## In5GaSe6, two-dimensional (2D) nanosheet, +2% biaxial strain in its plane
PBE+rVV10L results
conduction band minimum below the vacuum level: 4.50 eV

## InS, sheet
PBE0@PBE results
conduction band minimum below the vacuum level: 3.82 eV

## WMoTe4, sheet
vdW-DF-cx results
conduction band minimum below the vacuum level: 3.87 eV

## SnSiS2Se2, sheet, +3% biaxial strain in its plane
r2SCAN+D3(BJ) results
remark: doubtful
conduction band minimum below the vacuum level: 5.98 eV

## Sc2Se2Te, sheet, +3.6% biaxial strain in its plane
r²SCAN results
conduction band minimum below the vacuum level: 4.48 eV

## InGaSSe, two-dimensional (2D) nanosheet, +1.2% uniaxial strain in its plane, at right angles to a shortest lattice vector
r²SCAN results
conduction band minimum below the vacuum level: 4.58 eV

## In2SbAsSe3Te3, two-dimensional (2D) nanosheet
r²SCAN results
remark: doubtful
conduction band minimum below the vacuum level: 4.91 eV

## GaSbSe2Te, sheet
LDA results
remark: doubtful
conduction band minimum below the vacuum level: 5.29 eV

## Hf3Zr2S10, sheet
RPBE results
conduction band minimum below the vacuum level: 5.13 eV

## InGaSe2, two-dimensional (2D) nanosheet
GGA-PBE results
remark: doubtful
conduction band minimum below the vacuum level: 4.57 eV

## SnGeRhVS6, two-dimensional (2D) nanosheet
GGA-PBE results
remark: doubtful
conduction band minimum below the vacuum level: 3.87 eV

## Zr2PtSe6, sheet, on the lattice of HfZr2Se6
HSE results
conduction band minimum below the vacuum level: 4.53 eV